Calculated properties

crystal, case, functional, remark, absolute IR intensity A per cell (E-field perpendicular to the surface) [km/mol]
α-cristobalite SiO2(101) with 4.9 single silanols per nm², "band of the bend of OH bonded to Si (mixed with the Si-O stretch of OH bonded to Si; one mode per cell) at the reacting site after the step O-HfBr3* + H2S → O-HfBr2(SH)* + HBr (earlier: HfBr4 binds at O-H and loses Br as HBr), 1.6 nm² cell", DFT-PBEsol, not checked against measurements; the product may have lower forms, 35